Calculated properties

AuNi₂Ir(110) slab [Pmmm, orthorhombic], 4.3 Å thick film / DFT-PBEsol / work function Φ: 5.3 eV